First-principles data

[HSE06 ΔSCF on r²SCAN geometries] InGaZnO4 quenched into the amorphous state at 270 K ps⁻¹, Ga atom (neighbours O at 1.87, 1.87 and 1.91 Å; H at 1.51 Å; nearest metal In at 2.96 Å; 1.51 Å from the defect) at an O vacancy holding one H (charge -1; as H on metal; the missing O was bonded to 2 In and 1 Ga; nearest metals Zn at 1.7 Å, In at 2.0 Å, In at 2.5 Å, Zn at 3.0 Å and Ga at 3.5 Å) (remark: not checked against measurements; a learned potential made the glass; it may ionize in a larger cell; metals trap two of the electrons, and in HSE06 such forms are almost never as stable as charge +1; without the cell's charged background, about 0.2 eV higher per unit of positive charge): core-electron binding energy shift ΔCEBE of Ga 2p from the Ga mean in the defect-free film = -0.24 eV